Computed values

Q: What does HSE06-D3(BJ)//r2SCAN+rVV10 with a ωB97M-V cluster correction give for the etch step (*O)3Si(OH) + H3PO4(g) → (*O)2Si(OH)(OPO(OH)2) + *OH (H3PO4 breaking the Si-O back bond) on α-cristobalite SiO2(101) slab terminated by 4.9 single Si–OH groups per nm² of surface (A_cell = 1.63 nm²) (remark: not checked against measurements)?
A: The adsorption energy E_ads before reaction (negative = exothermic) is -1.34 eV and the energy change on forming the product from the separated reactants is -0.13 eV.

Q: What does RPBE//r2SCAN+rVV10 give for the reaction NH3(g) → NH2* + H* (dissociative adsorption) at two neighbouring atoms of a step's edge (bare Si and bare Si) on otherwise H-covered Si(001)-2×1 with unrebonded SB steps (4.73 nm² cell) (remark: not checked against measurements)?
A: The E_ads before reaction (negative = bound) is -0.97 eV and the E(product) − E(separated reactants) is -1.92 eV.

Task: estimate the RPBE//r2SCAN+rVV10 result for the etch step (*Ge)(*GeH)(*Si)SiH + HCl(g) → (*Ge)(*GeH)SiHCl + *SiH (HCl breaking the Si-Si back bond) on (2×1)-reconstructed Si0.5Ge0.5(100) surface with each dimer atom terminated by one hydrogen atom (target Si bound before the step to H at 1.49 Å, another Si at 2.36 Å and two Ge neighbours at 2.40 and 2.45 Å, 2.36 Å bond severed, in-plane cell area 1.22 nm²) (remark: not checked against measurements; one random arrangement of the alloy).
Answer: adsorption energy E_ads before reaction (negative = exothermic) 0.12 eV and energy change on forming the product from the separated reactants 0.09 eV

Q: What does r2SCAN+rVV10 give for the etch step (*N)2(*NH)SiF + H(g) → (*N)2SiF• + *NH2 (H• breaking the Si-N back bond (to *NH), from the N side) on beta-Si3N4 (0001) surface bearing 6.0 NH2 and 6.0 NH per nm² (1.50 nm² slab cell) (remark: not checked against measurements)?
A: The E_ads before reaction (negative = bound) is -0.15 eV.

Task: estimate the r2SCAN+rVV10 result for the reaction NH2* + aniline → NHPh* + NH3 (surface group's replacement) on amorphous Si2N2O with 1.7 NH2, 3.4 OH and 3.4 NH per nm² (A_cell = 1.18 nm²) (remark: not checked against measurements; one patch of a glass that a learned potential made).
Answer: adsorption energy E_ads of the reactant (negative = exothermic) -0.87 eV and E(separated products) − E(separated reactants) at the best site found -0.31 eV

Q: What does RPBE//r2SCAN+rVV10 give for the etch step *AlF + HCl(g) → *AlF-Cl + H (on 1 N) (HCl splitting its H-Cl bond) on (10-10) face of AlN with one F adsorbed on each topmost Al site and one H on each topmost N site (A_cell = 0.93 nm²) (remark: not checked against measurements)?
A: The adsorption energy E_ads before reaction (negative = exothermic) is 0.00 eV and the energy change on forming the product from the separated reactants is 1.36 eV.

Task: estimate the RPBE//r2SCAN+rVV10 result for the etch step Br2(g) → Br (on 1 O) + Br (on 1 Ti) (Br2 breaking its Br-Br bond) on (110)-oriented rutile TiO2 with a bare surface (1.15 nm² slab cell) (remark: not checked against measurements; sensitive to the slab's thickness).
Answer: E_ads before reaction (negative = bound) 0.26 eV and energy of the product relative to the separated reactants 0.64 eV

Q: What does rev-vdW-DF2//r2SCAN+rVV10 give for the reaction H2(g) → H* + H* (dissociative adsorption) at two atoms of one trimer (bare As and bare As) on clean GaAs(111)B-2×2 (1.66 nm² cell) (remark: not checked against measurements)?
A: The E_ads before reaction (negative = bound) is -0.06 eV and the E(product) − E(separated reactants) is 0.27 eV.

Q: What does ωB97M-V//r2SCAN+rVV10 with a CCSD(T) cluster correction give for the reaction C2H4(g) → C2H4* (addition to dangling bonds; one C atom bonds to the bare site) at a bare C atom on otherwise H-covered diamond(001)-2×1 (H bonded to a neighbouring C, A = 1.01 nm² per cell) (remark: not checked against measurements)?
A: The E_ads before reaction (negative = bound) is -0.21 eV and the E(product) − E(separated reactants) is -1.16 eV.

Task: estimate the r2SCAN+rVV10 result for the reaction HfCl4 → HfCl3* + Cl* (dissociative adsorption) on bare α-Al2O3 surface with (0001) orientation (in-plane supercell area 1.37 nm²) (remark: not checked against measurements).
Answer: E_ads before reaction (negative = bound) -4.37 eV, E(product) − E(separated reactants) -4.13 eV and energy change from the separated reactants to the product, at the best site located -4.51 eV

Task: estimate the HSE06-D3(BJ)//r2SCAN+rVV10 result for the reaction Si2H6(g) → SiH3* + SiH3* (dissociative adsorption; the two halves go to the two atoms of one dimer) at whichever two nearby dimer atoms give the lowest path (bare Ge and bare Ge) on clean Ge(001)-(2×1) under −1.5% biaxial strain (in-plane supercell area 2.48 nm²) (remark: not checked against measurements).
Answer: E_ads before reaction (negative = bound) -0.76 eV and E(product) − E(separated reactants) -2.12 eV

Q: What does r2SCAN+rVV10 give for the reaction SiH2Cl2(g) → SiHCl2* + H* (dissociative adsorption) at two neighbouring atoms of a step's edge (bare C and bare C) on otherwise hydrogen-terminated 4H-SiC(0001) surface with steps one bilayer high (in-plane supercell area 2.62 nm²) (remark: not checked against measurements)?
A: The E_ads before reaction (negative = bound) is -0.29 eV and the E(product) − E(separated reactants) is -3.61 eV.

Q: What does rev-vdW-DF2//r2SCAN+rVV10 give for the etch step *HfBr2 + HBr(g) → *HfBr2-Br + H (on 1 O) (HBr splitting its H-Br bond; once the site has reacted with 2 HBr) on bare amorphous HfO2 surface (1.19 nm² slab cell) (remark: not checked against measurements; one patch of a glass that a learned potential made)?
A: The E_ads before reaction (negative = bound) is -0.44 eV.